1. SrAg2GeS4 (Pmn21), +1.5% biaxial strain in the (100) plane: PET-OMat-S+D3(BJ) (machine-learned potential) (remark: doubtful: it relaxed to a cell whose proportions differ from the given one's by over 8%) volume 23.6 Å³ per atom
2. trigonal In$_2$Al$_4$As$_3$P$_3$ (#156), (0001)-plane biaxial strain: -1.5%: HSE06 hybrid DFT mean electron effective mass 0.32 electron masses
3. Rh2Pd7 (Fmmm): SevenNet-l3i5 (machine-learned potential) volume 15.1 Å³ per atom
4. hexagonal Pt$_3$Ni (#194), P = 8 GPa: DFT (PBEsol) volume 13.6 Å³ per atom
5. tetragonal V$_8$Re (#139): HSE06 hybrid DFT computed band gap 0.00 eV
6. monoclinic FeBi$_2$F$_8$ (#12), (001)-plane biaxial strain: +1%: DFT (PBEsol) net magnetic moment 0.36 μB per atom
7. trigonal Sc$_3$As$_2$Se (#164): DFT (PBEsol) reflectance at 589 nm 35.70 %, refractive index at 589 nm 3.277, extinction coefficient at 589 nm 1.447, refractive index at 193 nm 1.862, extinction coefficient at 193 nm 2.000
8. cubic IrPd$_3$ (#221): DFT-LDA bulk modulus 272 GPa
9. trigonal Sn$_3$HfS$_3$Se$_5$ (#156), (0001)-plane biaxial strain: -2%: rev-vdW-DF2 onset of strong absorption (10 per μm) 1.711 eV, reflectance at 589 nm 39.63 %, refractive index at 589 nm 4.043, extinction coefficient at 589 nm 1.165, refractive index at 193 nm 1.533, extinction coefficient at 193 nm 2.538
10. rhombohedral ordered GaSe$_{0.5}$S$_{0.5}$ (#160), (0001)-plane biaxial strain: +1%: PET-OMat-S+D3(BJ) (machine-learned potential) energy relative to the unstrained cell 1.764 meV/atom, mean in-plane stress, positive in tension 1.195 GPa
11. trigonal Sn$_3$P$_2$Se$_6$ (#147): r2SCAN-L volume 27.7 Å³ per atom
12. rhombohedral MnFe$_3$Si$_4$ (#146): r2SCAN meta-GGA (remark: doubtful: it includes the strain energy of another functional's geometry) formation energy -0.28 eV per atom
13. Ga2Ge2Te7 (C2/m): DFT (PBEsol) mean distance from the Ga site to its 6 nearest neighbours 2.949 Å
14. tetragonal AsSeO (#139): r2SCAN meta-GGA formation energy -0.28 eV per atom
15. Sc4Al2O (I4/mmm): r2SCAN meta-GGA computed band gap 0.00 eV
16. magnetite (iron(II,III) oxide), sheared by +4.5% between the [110] and [001] axes: HSE06 hybrid DFT largest spin moment on one atom 4.129 μB [measured: unstrained Fe3O4 (Fd-3m): ordered moment = 3.7 μB (powder, for Fe, 298 K, B (octahedral) site, room temperature uncertain)]